Calculated properties

Formula, Space group, Theory, Average distance from the Ag site to its 6 nearest neighbors [Å]
Ag2CO7SiSn, "P21/m, No. 11", DFT (PBEsol), 2.536